DFT results

When the (11-20) surface plane of Na2O2 (space group P-62m) (top layer Na, then 2 Na and 6 O, from the bulk band edges) is calculated with r2SCAN, the EA is -0.4 eV.
When the (20-1) surface plane of BaCF (space group C2/m) (top layer F, then C, from the bulk band edges) is calculated with HSE06, the EA is 1.3 eV.
When the (102) surface plane of Zn3BeS4 (space group I-42m) (top layer S, then Zn3BeS2, from the bulk band edges) is calculated with r2SCAN, the EA is 3.0 eV.
When the (010) surface plane of YMoN3 (space group C2/c) (top layer 2 N, then Y, from the bulk band edges) is calculated with HSE06, the EA is 3.7 eV.